Calculated properties

formula & space group & method & electron band mass [m₀] \\
\hline
Sr$_{2}$AgSbO$_{6}$ & P2$_{1}$/c, #14 & r²SCAN & 3.10 \\